crystal  space group  system  theory  remark  E_surf [J/m²]
CaGa2S4  P21/c  (0 1 0) facet  r²SCAN  -  0.61
SrLaMgRuO6  Pc  (1 1 -1) facet  r²SCAN  may be polar  1.46
YCu2Si2  P4/nmm  (1 0 1) facet  r²SCAN  -  1.46
AcGaN  R-3m  (11-20) facet  r2SCAN+rVV10  -  1.12